We ran r2SCAN meta-GGA on Zr3GeSi (Cmmm) and found that its formation energy is -0.91 eV per atom.
When Zn3Au2La2 (C2/m) is calculated with r2SCAN meta-GGA, the shear modulus is 21.8 GPa, the Young's modulus is 59.6 GPa, the Poisson ratio is 0.37, the density is 9.42 g/cm³, the hydrostatic bulk modulus is 71.9 GPa and the universal anisotropy index is 1.8.
When Fe3Am(BO3)4 (C2) is calculated with r2SCAN+U shifted to the HSE06 gap, the refractive index at long wavelengths is 1.89, the electronic permittivity is 3.57, the refractive index at 589 nm is 1.93, the birefringence at long wavelengths is 0.069, the birefringence at 589 nm is 0.069 and the Abbe number is 30.
We ran r2SCAN meta-GGA on FrAm(SO4)2 (P-1) and found that its formation energy is -2.09 eV per atom.
We ran r2SCAN meta-GGA on AlAgZr (Pnma) and found that its mean Bader charge (Zr) is 1.28 e, its mean Bader charge (Ag) is -1.43 e and its mean Bader charge (Al) is 0.15 e.
When Na8Sb2S (C2/m) is calculated with r2SCAN+rVV10, the formation energy is -0.71 eV per atom.
When PtAgLiF6 (P-31c) is calculated with r2SCAN meta-GGA, the energy above hull is 10 meV/atom, the cohesive energy is 3.60 eV/atom, the density is 5.73 g/cm³ and the formation energy with spin-orbit coupling is -1.905 eV/atom.
When Ca2YCu4Ge4 (Immm) is calculated with r2SCAN meta-GGA, the electrons per atom (filled shells, Y 4d) is 2.1, the band centre from the Fermi level (filled shells, Y 4d) is -2.37 eV, the electrons per atom (filled shells, Cu 3d) is 9.7, the band centre from the Fermi level (filled shells, Cu 3d) is -3.01 eV, the electrons per atom (filled shells, Ge 4s) is 1.5 and the band centre from the Fermi level (filled shells, Ge 4s) is -8.55 eV.
We ran r2SCAN+U+rVV10 on MnGeO2 (P21) (remark: elastically unstable) and found that its elastic constant (C11) is 178 GPa, its elastic constant (C12) is 23.6 GPa, its elastic constant (C13) is 14.3 GPa, its elastic constant (C22) is 120 GPa, its elastic constant (C23) is 26.5 GPa and its elastic constant (C33) is 80.4 GPa.
We ran r2SCAN + SOC on C8H11FeO5 (P21/m) and found that its magnetic anisotropy constant is 0.10 MJ/m³ and its magnetic anisotropy energy is 0.14 meV per magnetic atom.
We ran HSE06 hybrid DFT on Rh2Ca2AsP (Pmc21) and found that its theoretical band gap is 0.00 eV.
When U3HgRb2S8 (Cm) is calculated with r2SCAN+rVV10, the formation energy is -1.44 eV per atom.
When B2 ZnEr (Pm-3m) is calculated with r2SCAN meta-GGA, the interband ε2 (3 eV) is 14 and the interband ε2 (5 eV) is 5.4.
When RuRhAl2 (P4/mmm) is calculated with r2SCAN meta-GGA, the resistivity times mean free path along worst axis is 11.3 ×10⁻¹⁶ Ω m².
We ran r2SCAN+U on ZrMnSr2O6 (Fm-3m) and found that its electrons per atom (filled shells, Mn 3d) is 4.7, its band centre from the valence band top (filled shells, Mn 3d) is -3.91 eV, its electrons per atom (filled shells, Zr 4d) is 1.9, its band centre from the valence band top (filled shells, Zr 4d) is -3.27 eV, its electrons per atom (filled shells, O 2p) is 5.1 and its band centre from the valence band top (filled shells, O 2p) is -2.21 eV.
We ran r2SCAN+rVV10 on Ba12Sb5P2 (C2/m) and found that its electrons per atom (filled shells, Ba 5p) is 6.0, its band centre from the Fermi level (filled shells, Ba 5p) is -14.57 eV, its electrons per atom (filled shells, Sb 5s) is 1.8, its band centre from the Fermi level (filled shells, Sb 5s) is -8.82 eV, its electrons per atom (filled shells, Sb 5p) is 5.0 and its band centre from the Fermi level (filled shells, Sb 5p) is -2.02 eV.